Calculations on CaAg2 in #74 with PBEsol (remark: not checked against measurements) yield a total Fermi surface area, summed over both spins of 20.4 Å⁻², a mean Fermi velocity vF of 8.20 ×10⁵ m/s and a N(EF) of 0.359 states/(eV atom).

With LAK, we obtain for LuCu2 in #74 (remark: not checked against measurements) a total Fermi surface area, summed over both spins of 27.1 Å⁻², a mean Fermi velocity vF of 6.04 ×10⁵ m/s and a N(EF) of 0.525 states/(eV atom).